## BiNiO(AsO4) (P-1, no. 2)
r²SCAN+U results
r2SCAN+U BTE phonon MFP at 50% thermal conductivity accumulation at room temperature: 52.5 nm
four-phonon contribution to the total scattering rate of heat-carrying phonons at room temperature (BTE, r2SCAN+U): 5.7 %

## mcbirneyite (Cu3V2O8)
r²SCAN+U results
r2SCAN+U BTE phonon MFP at 50% thermal conductivity accumulation at room temperature: 7.7 nm
four-phonon contribution to the total scattering rate of heat-carrying phonons at room temperature (BTE, r2SCAN+U): 22.3 %
κL/κL,bulk for 50 nm grains at room temperature (r2SCAN+U): 76.6 %

## monoclinic Gd2MoO6
r²SCAN+U results
r2SCAN+U BTE phonon MFP at 50% thermal conductivity accumulation at room temperature: 26.2 nm
four-phonon contribution to the total scattering rate of heat-carrying phonons at room temperature (BTE, r2SCAN+U): 4.7 %
increase in κL for isotopically pure versus natural material at room temperature in r2SCAN+U: 0.4 %

## Na2CuFeO4 (P2/m, no. 10)
r²SCAN+U results
r2SCAN+U BTE phonon MFP at 50% thermal conductivity accumulation at room temperature: 23.2 nm
four-phonon contribution to the total scattering rate of heat-carrying phonons at room temperature (BTE, r2SCAN+U): 6.0 %

## MnO2 (Fd-3m, no. 227)
r²SCAN+U results
r2SCAN+U BTE phonon MFP at 50% thermal conductivity accumulation at room temperature: 113.4 nm
four-phonon contribution to the total scattering rate of heat-carrying phonons at room temperature (BTE, r2SCAN+U): 2.0 %

## PdCrTiO6 (P42nm)
r²SCAN+U results
r2SCAN+U BTE phonon MFP at 50% thermal conductivity accumulation at room temperature: 37.9 nm
four-phonon contribution to the total scattering rate of heat-carrying phonons at room temperature (BTE, r2SCAN+U): 5.9 %

## Fe13O15 (P-1, no. 2)
r²SCAN+U results
r2SCAN+U BTE phonon MFP at 50% thermal conductivity accumulation at room temperature: 26.5 nm
four-phonon contribution to the total scattering rate of heat-carrying phonons at room temperature (BTE, r2SCAN+U): 5.0 %

## calcite-type VBO3
r²SCAN+U results
r2SCAN+U BTE phonon MFP at 50% thermal conductivity accumulation at room temperature: 42.8 nm
four-phonon contribution to the total scattering rate of heat-carrying phonons at room temperature (BTE, r2SCAN+U): 3.4 %
increase in κL for isotopically pure versus natural material at room temperature in r2SCAN+U: 0.89 %

## Y5Mo2O12 (C2)
r²SCAN+U results
r2SCAN+U BTE phonon MFP at 50% thermal conductivity accumulation at room temperature: 10.6 nm
four-phonon contribution to the total scattering rate of heat-carrying phonons at room temperature (BTE, r2SCAN+U): 7.5 %

## Na2MnO3 (C2/m, no. 12)
r²SCAN+U results
r2SCAN+U BTE phonon MFP at 50% thermal conductivity accumulation at room temperature: 23.7 nm
four-phonon contribution to the total scattering rate of heat-carrying phonons at room temperature (BTE, r2SCAN+U): 13.5 %

## Co2P3O10 (P-1, no. 2)
r²SCAN+U results
r2SCAN+U BTE phonon MFP at 50% thermal conductivity accumulation at room temperature: 10.7 nm
four-phonon contribution to the total scattering rate of heat-carrying phonons at room temperature (BTE, r2SCAN+U): 26.8 %

## CrO2 (Pnma, no. 62)
r²SCAN+U results
r2SCAN+U BTE phonon MFP at 50% thermal conductivity accumulation at room temperature: 54.3 nm
four-phonon contribution to the total scattering rate of heat-carrying phonons at room temperature (BTE, r2SCAN+U): 3.6 %

## Cu5O2(AsO4)2 (P-1, no. 2)
r²SCAN+U results
r2SCAN+U BTE phonon MFP at 50% thermal conductivity accumulation at room temperature: 24.7 nm
four-phonon contribution to the total scattering rate of heat-carrying phonons at room temperature (BTE, r2SCAN+U): 22.2 %

## NiTi2O5 (Cmcm, no. 63)
r²SCAN+U results
r2SCAN+U BTE phonon MFP at 50% thermal conductivity accumulation at room temperature: 56.8 nm
four-phonon contribution to the total scattering rate of heat-carrying phonons at room temperature (BTE, r2SCAN+U): 7.2 %

## Pr2NiTiO6 (P21/c, no. 14)
r²SCAN+U results
r2SCAN+U BTE phonon MFP at 50% thermal conductivity accumulation at room temperature: 66.8 nm
four-phonon contribution to the total scattering rate of heat-carrying phonons at room temperature (BTE, r2SCAN+U): 5.0 %

## fayalite (Fe2SiO4)
r²SCAN+U results
r2SCAN+U BTE phonon MFP at 50% thermal conductivity accumulation at room temperature: 17.0 nm
four-phonon contribution to the total scattering rate of heat-carrying phonons at room temperature (BTE, r2SCAN+U): 9.7 %
κL/κL,bulk for 50 nm grains at room temperature (r2SCAN+U): 72 %

## Cu4Mo5O17 (P-1, no. 2)
r²SCAN+U results
r2SCAN+U BTE phonon MFP at 50% thermal conductivity accumulation at room temperature: 25.4 nm
four-phonon contribution to the total scattering rate of heat-carrying phonons at room temperature (BTE, r2SCAN+U): 14.0 %

## Ni3(AsO4)2 (Cmce)
r²SCAN+U results
r2SCAN+U BTE phonon MFP at 50% thermal conductivity accumulation at room temperature: 80.4 nm
four-phonon contribution to the total scattering rate of heat-carrying phonons at room temperature (BTE, r2SCAN+U): 2.7 %
increase in κL for isotopically pure versus natural material at room temperature in r2SCAN+U: 0.98 %

## perovskite YMnO3
r²SCAN+U results
r2SCAN+U BTE phonon MFP at 50% thermal conductivity accumulation at room temperature: 26.7 nm
four-phonon contribution to the total scattering rate of heat-carrying phonons at room temperature (BTE, r2SCAN+U): 5.3 %
κL/κL,bulk for 50 nm grains at room temperature (r2SCAN+U): 64.8 %

## GdCuW2O8 (P-1, no. 2)
r²SCAN+U results
r2SCAN+U BTE phonon MFP at 50% thermal conductivity accumulation at room temperature: 5.6 nm
four-phonon contribution to the total scattering rate of heat-carrying phonons at room temperature (BTE, r2SCAN+U): 17.1 %

## CuP3O9 (P212121)
r²SCAN+U results
r2SCAN+U BTE phonon MFP at 50% thermal conductivity accumulation at room temperature: 50.2 nm
four-phonon contribution to the total scattering rate of heat-carrying phonons at room temperature (BTE, r2SCAN+U): 13.8 %

## BaCuO2 (Cmcm)
r²SCAN+U results
r2SCAN+U BTE phonon MFP at 50% thermal conductivity accumulation at room temperature: 38.0 nm
four-phonon contribution to the total scattering rate of heat-carrying phonons at room temperature (BTE, r2SCAN+U): 5.2 %

## BaCaCu2O4 (P4/mmm, no. 123)
r²SCAN+U results
r2SCAN+U BTE phonon MFP at 50% thermal conductivity accumulation at room temperature: 9.2 nm
four-phonon contribution to the total scattering rate of heat-carrying phonons at room temperature (BTE, r2SCAN+U): 8.8 %
κL/κL,bulk for 50 nm grains at room temperature (r2SCAN+U): 69.6 %

## spinel Ni2GeO4
r²SCAN+U results
r2SCAN+U BTE phonon MFP at 50% thermal conductivity accumulation at room temperature: 183.3 nm
four-phonon contribution to the total scattering rate of heat-carrying phonons at room temperature (BTE, r2SCAN+U): 2.9 %
increase in κL for isotopically pure versus natural material at room temperature in r2SCAN+U: 3.38 %